GGA-PBEsol run on CaAg2TeSe4 [Imma] finished: elastic Debye temperature = 206.6 K
r²SCAN run on HfRhCuZn(110) surface [F4̄3m, no. 216], 10.9 Å film finished: mean distance to the nearest neighbour = 2.633 Å, distance between the film's outermost nuclei = 8.783 Å, shortest distance between two atoms = 2.577 Å
HSE run on CdZn₇S₆Te₂ [Cm, no. 8], Sb_Te defect (next to 1 Cd and 3 Zn), 1 in 4 (remark: doubtful) finished: net spin moment of the cell = 0.000 μB, largest spin moment on one atom = 0.000 μB
MS2 run on trigonal tellurium(0001) surface [P3₁21, no. 152], 11.9 Å film finished: electron affinity = 5.0 eV [experiment: Te (P3121): electron affinity 4.6 eV]
HSE run on CaMnIrGe₂(100) surface [I4̄m2, no. 119], 6.0 Å film finished: work function = 3.8 eV
HSE run on CuMoO4-III [P-1], As substituting for Cu, 1 in 4 (remark: not the ground state; doubtful) finished: theoretical widest gap near the Fermi level = 0.476 eV
rVV10 run on ZrPt2S2Se4 [Cm] finished: energy of formation = -0.7 eV per atom
PBEsol+DMFT run on rhombohedral barium metatitanate [R3m, no. 160], Ru_Ti defect, 1 in 9 finished: largest lasting moment of a d shell in the paramagnet = 1.652 μB, largest instantaneous moment of a d shell = 2.035 μB
GGA-PBEsol run on Sc₂Ni₃Si(101̄0) surface [P6₃/mmc, no. 194], 4.3 Å film finished: density of states within about 0.2 eV of the Fermi level = 0.570 states/eV per atom
GGA-PBEsol run on Rh₈Co(001) surface [I4/mmm, no. 139], 3.7 Å film (remark: not the ground state) finished: mean distance to the nearest neighbour = 2.506 Å, distance between the film's outermost nuclei = 1.742 Å, shortest distance between two atoms = 2.468 Å
rVV10 run on ordered InSe₀.₂₅S₁.₇₅ [Cm, no. 8] finished: volume = 24 Å³ per atom
r²SCAN run on Mn₂Co₂SiGe(112̄0) surface [P6̄m2, no. 187], 7.9 Å film finished: net moment = 1.4 μB per atom
HSE run on BeCdGe2P4 [I-4], Ga substituting for Ge (site 1 of 2), 1 in 10 finished: theoretical widest gap near the Fermi level = 1.733 eV, theoretical gap between filled and empty levels = 0.000 eV
GGA-PBEsol run on Sr2ZnGa2 [C2/m] (remark: without LO-TO splitting) finished: top optical phonon = 178 cm⁻¹
r²SCAN run on VTeSe4 [C2/m], Po substituting for Te, 1 in 6 (remark: doubtful: it includes the strain energy of another functional's geometry) finished: substitution energy = 0.0 eV
r²SCAN run on Heusler Zr₂TiAl, Y_Zr defect, 1 in 16 finished: lattice constant a = 6.885 Å, mean distance from the doped site to its 8 nearest neighbours = 3.056 Å, change in volume per atom = 1.199 %
LDA run on Sc₄SiTe₃ [I4/mmm, no. 139], P_Te defect (site 1 of 2), 1 in 15 finished: density of states within about 0.4 eV of the Fermi level = 0.456 states/eV per atom
r²SCAN run on Hf₂RuSi₂ [C2/m, no. 12] finished: lattice constant a = 9.914 Å, lattice constant b = 3.997 Å, lattice constant c = 9.422 Å, density = 10.39 g/cm³, mean distance to the nearest neighbour = 2.508 Å, β of the conventional cell = 118.3 °
r2SCAN+D3(BJ) run on InSe₃ [P1, no. 1] finished: mean electron mass = 0.30 electron masses
r²SCAN run on La₃Y₂ScTe₆ [P1̄, no. 2], S_Te defect (next to 3 La, 1 Sc and 2 Y), 1 in 18 finished: density of states within about 0.4 eV of the Fermi level = 0.630 states/eV per atom
GGA-PBEsol run on TaIr₃ [R3̄m, no. 166], Zr_Ta defect (site 1 of 2), 1 in 12 finished: substitution energy = -0.1 eV
HSE12s run on Ti₂VMoC₄(112̄0) surface [R3m, no. 160], 7.5 Å film finished: work function = 4.0 eV
HSE run on ordered Mg₀.₅Zn₀.₅Se(010) surface [Pmc2₁, no. 26], 21.3 Å film finished: theoretical smallest direct gap = 2.984 eV
r2SCAN+rVV10 run on SnGeS₂Se₂ [P2₁/m, no. 11], atomically thin sheet, 3 layers (remark: doubtful) finished: electron affinity = 5.8 eV